Crystal, Symmetry, Method, Shear modulus [GPa], Young's modulus E [GPa], observed
Ca₂Sc₂O₅, "P3̄m1, trigonal", r²SCAN+rVV10, 55, 141, -
Fe₂WAl, "Fm3̄m, cubic", DFT-PBEsol, 121, 311, -
Ba₂HfTaO₆, "Fm3̄m, cubic", DFT-r2SCAN, 99, 252, -
ScInSe₂, "R3m, rhombohedral", r²SCAN+rVV10, 26, 66, -
RbBr, "Cmcm, orthorhombic", r²SCAN+rVV10, 7, 18, "RbBr (Fm-3m): Young's modulus = 17 GPa (polycrystal, 298 K); RbBr (NaCl structure, Fm-3m): shear modulus = 6.46 GPa (polycrystal, 298 K, Voigt-Reuss-Hill average of single-crystal constants, from single-crystal elastic constants)"
Na₅WSbSe₈, "Pnc2, orthorhombic", r²SCAN+rVV10, 8, 21, -
MgPd₂Pt₅, "I4/mmm, tetragonal", DFT-r2SCAN, 78, 208, -
Ca₃HgO₂(O₂)₂, "C2, monoclinic", DFT-r2SCAN, 19, 54, -
Sc₄HfN₃, "P6₃/mmc, hexagonal", DFT-r2SCAN, 85, 211, -
LiCrF6, Pna21, r²SCAN+U+rVV10, 12, 31, -
K7In7Al2S16, P1, r²SCAN+rVV10, 12, 33, -
Zr₅Ga₃, "P6₃/mcm, hexagonal", DFT-r2SCAN, 72, 179, -